| compound | system | method | remark | charge state stable throughout the band gap of In0.5Ga0.5As [e] |
|---|---|---|---|---|
| Ga at the Al site near the cation-terminated In0.5Ga0.5As(001) interface with Al2O3 on top | 3.3 Å into the amorphous Al2O3 from interface 2, the lower cation-terminated (001) face of In0.5Ga0.5As against Al2O3, at a site bonded to 5 O | TASK | one site in one model; shallow levels aren't counted; includes a wider rearrangement of the stack | 0.00 |